DFT results

Formula  Case  Functional  Remark  C_Q(¹¹⁵In) [MHz]
amorphous In-Ga-O with In:Ga = 1:2  In atom (bonded to 6 O at 2.11 to 2.29 Å) (the higher in coupling of 2 such), non-defective cell, melt-quench realization 5  LAK on r²SCAN geometries  such values missed their lab check, which had only other elements; a learned potential made the glass  202
amorphous In-Ga-O with In:Ga = 2:1  In atom (bonded to 6 O at 2.06 to 2.65 Å), non-defective cell, melt-quench realization 8  LAK on r²SCAN geometries  such values missed their lab check, which had only other elements; a learned potential made the glass; the sign means little, as η is near 1  219